{"compound": "hexagonal Al1 Au1 Pd1 Zr1", "space_group": "P6_3mc", "method": "r2SCAN meta-GGA", "4d-projected local density of states at the Fermi level per eV per zirconium atom": 1.22, "4d-projected local density of states at the Fermi level per eV per palladium atom": 0.38, "5d-projected local density of states at the Fermi level per eV per gold atom": 0.19, "3p-projected local density of states at the Fermi level per eV per aluminum atom": 0.57}
{"compound": "tetragonal Ag1 Ba2 Bi4 Rh3", "space_group": "P-4m2", "method": "r2SCAN+rVV10", "5d-projected local density of states at the Fermi level per eV per barium atom": 0.47, "4d-projected local density of states at the Fermi level per eV per rhodium atom": 0.86, "4d-projected local density of states at the Fermi level per eV per silver atom": 0.089, "6s-projected local density of states at the Fermi level per eV per bismuth atom": 0.056, "6p-projected local density of states at the Fermi level per eV per bismuth atom": 0.52}
{"compound": "tetragonal Cr1 Fe3 Rh4", "space_group": "P4/mmm", "method": "r2SCAN meta-GGA", "3d-projected local density of states at the Fermi level per eV per chromium atom": 1.35, "3d-projected local density of states at the Fermi level per eV per iron atom": 0.44, "4d-projected local density of states at the Fermi level per eV per rhodium atom": 0.35}
{"compound": "CrCoNiGa", "space_group": "F-43m", "method": "r2SCAN meta-GGA", "3d-projected local density of states at the Fermi level per eV per chromium atom": 1.14, "3d-projected local density of states at the Fermi level per eV per cobalt atom": 0.31, "3d-projected local density of states at the Fermi level per eV per nickel atom": 0.17, "4s-projected local density of states at the Fermi level per eV per gallium atom": 0.046, "4p-projected local density of states at the Fermi level per eV per gallium atom": 0.11}
{"compound": "monoclinic Ag8 Al2 Zn3", "space_group": "C2/m", "method": "r2SCAN meta-GGA", "4d-projected local density of states at the Fermi level per eV per silver atom": 0.040, "3d-projected local density of states at the Fermi level per eV per zinc atom": 0.006, "3p-projected local density of states at the Fermi level per eV per aluminum atom": 0.52}
{"compound": "tetragonal Pt1 Rh4 Y5", "space_group": "P4/mmm", "method": "r2SCAN meta-GGA", "4d-projected local density of states at the Fermi level per eV per yttrium atom": 0.35, "4d-projected local density of states at the Fermi level per eV per rhodium atom": 0.42, "5d-projected local density of states at the Fermi level per eV per platinum atom": 0.27}
{"compound": "cubic P1 S3 Ti3", "space_group": "I4_132", "method": "r2SCAN meta-GGA", "3d-projected local density of states at the Fermi level per eV per titanium atom": 0.58, "3p-projected local density of states at the Fermi level per eV per phosphorus atom": 0.027, "3p-projected local density of states at the Fermi level per eV per sulfur atom": 0.081}
{"compound": "tetragonal As2 Cu1 Gd1", "space_group": "P4/nmm", "method": "r2SCAN meta-GGA", "5d-projected local density of states at the Fermi level per eV per gadolinium atom": 0.14, "4f-projected local density of states at the Fermi level per eV per gadolinium atom": 0.034, "3d-projected local density of states at the Fermi level per eV per copper atom": 0.11, "4s-projected local density of states at the Fermi level per eV per arsenic atom": 0.022, "4p-projected local density of states at the Fermi level per eV per arsenic atom": 0.26}
{"compound": "PdSn4", "space_group": "Ccce", "method": "r2SCAN meta-GGA", "4d-projected local density of states at the Fermi level per eV per palladium atom": 0.15, "5s-projected local density of states at the Fermi level per eV per tin atom": 0.068, "5p-projected local density of states at the Fermi level per eV per tin atom": 0.27}
{"compound": "Ba4Pt3Ge", "space_group": "Pmm2", "method": "r2SCAN meta-GGA", "5d-projected local density of states at the Fermi level per eV per barium atom": 0.31, "5d-projected local density of states at the Fermi level per eV per platinum atom": 0.16, "4s-projected local density of states at the Fermi level per eV per germanium atom": 0.009, "4p-projected local density of states at the Fermi level per eV per germanium atom": 0.85}
{"compound": "tetragonal Ga5 Mg4 Zn1", "space_group": "P4/mmm", "method": "r2SCAN meta-GGA", "3d-projected local density of states at the Fermi level per eV per zinc atom": 0.013, "4s-projected local density of states at the Fermi level per eV per gallium atom": 0.10, "4p-projected local density of states at the Fermi level per eV per gallium atom": 0.40}
{"compound": "tetragonal As1 Bi2 Sc2 Sr2", "space_group": "I4/mmm", "method": "r2SCAN+rVV10", "4d-projected local density of states at the Fermi level per eV per strontium atom": 0.54, "3d-projected local density of states at the Fermi level per eV per scandium atom": 1.71, "6s-projected local density of states at the Fermi level per eV per bismuth atom": 0.018, "6p-projected local density of states at the Fermi level per eV per bismuth atom": 0.063, "4s-projected local density of states at the Fermi level per eV per arsenic atom": 0.005, "4p-projected local density of states at the Fermi level per eV per arsenic atom": 0.077}
{"compound": "tetragonal B2 Mo2 Ru5 Si1", "space_group": "P4/mbm", "method": "r2SCAN meta-GGA", "4d-projected local density of states at the Fermi level per eV per molybdenum atom": 1.29, "4d-projected local density of states at the Fermi level per eV per ruthenium atom": 0.40, "3p-projected local density of states at the Fermi level per eV per silicon atom": 0.035, "2p-projected local density of states at the Fermi level per eV per boron atom": 0.046}
{"compound": "Zr2Se2S", "space_group": "C2/m", "method": "r2SCAN meta-GGA", "4d-projected local density of states at the Fermi level per eV per zirconium atom": 1.02, "4p-projected local density of states at the Fermi level per eV per selenium atom": 0.13, "3p-projected local density of states at the Fermi level per eV per sulfur atom": 0.091}
{"compound": "orthorhombic Fe2 Ir1 Pt5", "space_group": "Pbam", "method": "r2SCAN meta-GGA", "3d-projected local density of states at the Fermi level per eV per iron atom": 0.35, "5d-projected local density of states at the Fermi level per eV per iridium atom": 0.90, "5d-projected local density of states at the Fermi level per eV per platinum atom": 0.61}
{"compound": "BaCaGa2Si2", "space_group": "P63/mmc", "method": "r2SCAN meta-GGA", "5d-projected local density of states at the Fermi level per eV per barium atom": 0.70, "3d-projected local density of states at the Fermi level per eV per calcium atom": 0.43, "4s-projected local density of states at the Fermi level per eV per gallium atom": 0.022, "4p-projected local density of states at the Fermi level per eV per gallium atom": 0.25, "3p-projected local density of states at the Fermi level per eV per silicon atom": 0.19}
{"compound": "cubic As1 La4 S3", "space_group": "Pm-3m", "method": "r2SCAN+rVV10", "5d-projected local density of states at the Fermi level per eV per lanthanum atom": 0.66, "4f-projected local density of states at the Fermi level per eV per lanthanum atom": 0.15, "4s-projected local density of states at the Fermi level per eV per arsenic atom": 0.002, "4p-projected local density of states at the Fermi level per eV per arsenic atom": 0.099, "3p-projected local density of states at the Fermi level per eV per sulfur atom": 0.054}
{"compound": "orthorhombic Hf6 Ir5 V1", "space_group": "Cmmm", "method": "r2SCAN meta-GGA", "5d-projected local density of states at the Fermi level per eV per hafnium atom": 0.37, "3d-projected local density of states at the Fermi level per eV per vanadium atom": 0.98, "5d-projected local density of states at the Fermi level per eV per iridium atom": 0.54}
{"compound": "orthorhombic Fe5 Si3", "space_group": "Cmmm", "method": "r2SCAN meta-GGA", "3d-projected local density of states at the Fermi level per eV per iron atom": 0.32, "3p-projected local density of states at the Fermi level per eV per silicon atom": 0.048}
{"compound": "Heusler LuCu2In", "method": "r2SCAN meta-GGA", "5d-projected local density of states at the Fermi level per eV per lutetium atom": 0.67, "4f-projected local density of states at the Fermi level per eV per lutetium atom": 0.002, "3d-projected local density of states at the Fermi level per eV per copper atom": 0.082, "5s-projected local density of states at the Fermi level per eV per indium atom": 0.017, "5p-projected local density of states at the Fermi level per eV per indium atom": 0.28}
{"compound": "monoclinic Bi3 Se3 Te1", "space_group": "P2_1/m", "method": "r2SCAN+rVV10", "6s-projected local density of states at the Fermi level per eV per bismuth atom": 0.010, "6p-projected local density of states at the Fermi level per eV per bismuth atom": 0.59, "5s-projected local density of states at the Fermi level per eV per tellurium atom": 0.059, "5p-projected local density of states at the Fermi level per eV per tellurium atom": 0.14, "4p-projected local density of states at the Fermi level per eV per selenium atom": 0.11}
{"compound": "Y6Ir2AuTe3", "space_group": "C2/m", "method": "r2SCAN+rVV10", "4d-projected local density of states at the Fermi level per eV per yttrium atom": 0.59, "5d-projected local density of states at the Fermi level per eV per iridium atom": 0.091, "5d-projected local density of states at the Fermi level per eV per gold atom": 0.022, "5s-projected local density of states at the Fermi level per eV per tellurium atom": 0.016, "5p-projected local density of states at the Fermi level per eV per tellurium atom": 0.11}
{"compound": "FrInTe", "space_group": "Cmcm", "method": "r2SCAN+rVV10", "5s-projected local density of states at the Fermi level per eV per indium atom": 0.047, "5p-projected local density of states at the Fermi level per eV per indium atom": 0.034, "5s-projected local density of states at the Fermi level per eV per tellurium atom": 0.001, "5p-projected local density of states at the Fermi level per eV per tellurium atom": 0.025}
{"compound": "hexagonal Al1 Sc2", "space_group": "P6_3/mmc", "method": "r2SCAN meta-GGA", "3d-projected local density of states at the Fermi level per eV per scandium atom": 1.15, "3p-projected local density of states at the Fermi level per eV per aluminum atom": 0.19}